r2SCAN+rVV10 gives Bi2Sr4N [Cmmm] a magnitude of CQ(N) of 0.686 MHz and a maximum nitrogen nuclear quadrupole resonance (NQR) frequency of 0.585 MHz.